Computed values

r2SCAN+rVV10 predicts that the reaction Si-O + H2S → Si-SH + H-O of one molecule with one Si-O bond in SiO2 glass (at the saddle point, for one site chosen for a low-lying TS (bond length 1.64 Å, attacked Si neighbors: 4 O, leaving O neighbors: 2 Si, Si–O–Si angle: 128°)) (remark: a learned potential made the glass) has a partial charge of the attacked silicon from Bader analysis of 3.15 e, a Bader charge of the leaving oxygen of -1.54 e, a q_Bader(S of the molecule) of -0.48 e and a Bader charge on the transferred H atom of 0.55 e.

r2SCAN+rVV10 gives the reaction B(CH3)3(g) → B(CH3)2* + CH3* (dissociative adsorption) at two neighbouring rebonded atoms at a step's foot (bare Si and bare Si) on otherwise H-covered Si(001)-2×1 with rebonded SB steps (4.73 nm² cell) (remark: not checked against measurements) an E_ads before reaction (negative = bound) of -0.61 eV and an energy of the product relative to the separated reactants of -2.32 eV.

r2SCAN+rVV10 gives the reaction O-H* + MoO2Cl2 → O-MoO2Cl* + HCl at a full inhibitor layer of trimethoxy(propyl)silane (bound by Si(nPr)(OMe)3 + H* → SiC5H13O2* + CH4O; 2.0 per nm²), less one molecule per cell, on amorphous TiO2 with 4.1×10¹⁴ OH/cm² (in-plane cell area 1.46 nm²) (remark: not checked against measurements; one patch of a glass that a learned potential made) a transition-state energy referenced to the reactants at infinite separation of -0.23 eV, a barrier height measured from the adsorbed state of 1.01 eV, an ETS(inhibited) − ETS(uninhibited), each at its best site of 0.63 eV, a reaction energy to the adsorbed products, relative to the separated reactants of -0.57 eV and a ΔE, separated reactants → separated products of -0.12 eV.

LDA predicts that tetragonal (P42/nmc) HfO2 with Al on 6.25% of the cation sites, Ti on 3.12% of the cation sites and compensating vacancies on 1.56% of the O sites (stress-free, one quasi-random Hf29Al2TiO63 cell) (remark: not checked against measurements; the tetragonal cell is distorted, and is tetragonal only on average) has an ε∞ (mean) of 5.08.

rev-vdW-DF2 predicts that CH3I adsorbed on Al-terminated γ-TiAl(110) has a ΔZPE_ads of 0.02 eV, a net Bader charge of the adsorbate of -0.02 e, a ΔΦ_ads at an area of 1.37 nm² per adsorbate of -0.39 eV and a highest-frequency harmonic mode of the adsorbate of 3105 cm-1.

HSE06 on r2SCAN geometries predicts that an O atom (bonded to 2 In and 1 Zn at 1.94 to 2.10 Å) in amorphous In-Ga-Zn oxide (In:Ga:Zn = 5:1:3) (defect-free, quenched sample 3) (remark: such values missed their lab check; a learned potential made the glass) has a nuclear quadrupole coupling constant C_Q of ¹⁷O of 5.57 MHz.

r2SCAN on HSE06 geometries predicts that a Ti substitutional (Ti(C)) in C (space group Fd-3m, cubic) (charge -1, spin 1/2, about D2d symmetry, nucleus: Ti with 12 C at 1.85 to 2.58 Å, part of the defect and with the most spin) (remark: not checked against measurements) has a ⁴⁷Ti quadrupolar coupling constant of 21.4 MHz.

ωB97X-D3(BJ) predicts that gaseous TiCpCl2 (name: dichloro(cyclopentadienyl)titanium) has a Ti Hirshfeld charge of 0.36 e, a charge on the Cp moiety from Hirshfeld population analysis of 0.09 e, a Hirshfeld atomic charge of each Cl of -0.23 e, a Hirshfeld spin density on Ti of 0.94, a Hirshfeld α − β electron population of the cyclopentadienyl ligand of 0.05 and a Hirshfeld atomic spin population of each Cl of 0.00.